At the r2SCAN level, Ce6N5 [C2/m] shows a magnetic moment per atom of 0.0 μB per atom.